thermal ALD of Ni2Si on Ni-terminated δ-Ni2Si(100) (axes b < a < c) from Ni(CO)4, then Si2H6, doses: 10 Pa for 2 s then 100 Pa for 10 s, with 5 s purges / a mean-field microkinetic model on rev-vdW-DF2 (worse than guessing on published processes) (remark: this model missed its lab check; growth from the precursor alone may be false; the model has no sink for the precursor's carbon, so any that stays limits growth; saturation is unsure, as dense layers rebuild the surface; unlimited, CVD-like growth from an endless supply of gas, off the film's composition, with solid C favoured) / net Ni growth per cycle at 200 °C 51000 atoms/nm² / net Si growth per cycle at 200 °C 100000 atoms/nm²
thermal (non-plasma) ABC-type ALD of Ni onto Ni(111) with sequential Ni(iPr-dad)2, NH3 and H2 exposures in that order, doses: 10 Pa for 2 s then 100 Pa for 10 s then 100 Pa for 10 s, with 5 s purges, iPr-dad: 1,4-diisopropyl-1,4-diazabutadiene / a mean-field microkinetic model on optB88-vdW//rev-vdW-DF2 (worse than guessing on published processes) (remark: this model missed its lab check; the model has no sink for the precursor's carbon, so any that stays limits growth; self-limited growth) / net Ni growth per cycle at 300 °C 1.2 atoms/nm² / net Ni growth per cycle at 400 °C 1.2 atoms/nm²
thermal ALD of NiSi on Ni/Si-terminated NiSi(111) from Ni(acac)2, then SiCl4, then H2, doses: 10 Pa for 2 s then 100 Pa for 10 s then 100 Pa for 10 s, with 5 s purges, acac: acetylacetonate / a mean-field microkinetic model on rev-vdW-DF2 (worse than guessing on published processes) (remark: this model missed its lab check; growth from the precursor alone may be false; the model has no sink for the precursor's carbon, so any that stays limits growth; saturation is unsure, as dense layers rebuild the surface; no growth of NiSi, with solid C favoured; that may be false, as this functional puts deposition too far uphill; not yet steady) / net Ni growth per cycle at 200 °C 0.010 atoms/nm²